Simulation summary

Task: estimate the PBEsol result for YPd2Al [P63/mmc] (+1.12% shear strain between [11-20] and [1-100]) (remark: without LO-TO splitting).
Answer: top optical phonon 297 cm⁻¹

Q: What does PBEsol give for MgHgS2 [#12]?
A: The elastic Debye temperature is 193.7 K.

Task: estimate the HSE06 result for Co5NiPt3 [#157] (remark: doubtful: the reference from which the result counts may be unsound).
Answer: energy of mixing from Ni2Pt and Co2Pt in the P-3m1 structure -71.31 meV/atom

Task: estimate the HSE06 result for Ca2Al2S5 [#46].
Answer: volume 21.1 Å³ per atom

Q: What does HSE06 give for SnPb3C2Ge2 [#25] (+1.6% biaxial strain in the (001) plane)?
A: The computed band gap is 0.00 eV.

Q: What does r2SCAN+rVV10 give for In2MnZnF6 [#225] (+1% biaxial strain in the (110) plane)?
A: The largest spin moment on one atom is 4.418 μB, the energy relative to the unstrained cell is 0.889 meV/atom and the mean in-plane stress, positive in tension is 0.989 GPa.

Q: What does optPBE-vdW give for SrGa2P2 [#194]?
A: The energy of formation is -0.71 eV per atom.

Task: estimate the HSE06 result for Ir4Bi4Se3S [#146].
Answer: computed band gap 1.22 eV

Q: What does PBEsol give for CaAgSiGe2 [I4mm]?
A: The computed band gap is 0.00 eV.

Q: What does r2SCAN give for Na2LiO3 [Cm]?
A: The lowest optical phonon at the zone centre (negative if imaginary) is 84.09 cm⁻¹, the mean electronic relative permittivity is 2.393 and the long-wavelength refractive index (mean over directions) is 1.547.

Q: What does r2SCAN+rVV10 give for Li2MoBr6 [#148]?
A: The lattice constant a is 6.567 Å, the lattice constant c is 18.16 Å, the density is 4.330 g/cm³ and the mean distance to the nearest neighbour is 2.580 Å.

Task: estimate the HSE12s+SOC result for YZrNi4Al2 [P-6m2] (on the lattice of ScZrNi4Al2).
Answer: computed band gap 0.00 eV

Task: estimate the SevenNet-l3i5 (machine-learned potential) result for Li2SrPbSb2 [#164].
Answer: volume 26.8 Å³ per atom

Task: estimate the r2SCAN result for CoFeO3 [#161] (on the lattice of TiFeO3).
Answer: net moment 0.40 μB per atom

Q: What does HSE06 give for L12 TiPd3 [#221] (-1% biaxial strain in the (001) plane)?
A: The computed band gap is 0.00 eV.

Q: What does SevenNet-l3i5 (machine-learned potential) give for CoIrNi2Cu8 [I4/mmm]?
A: The bulk modulus is 165 GPa.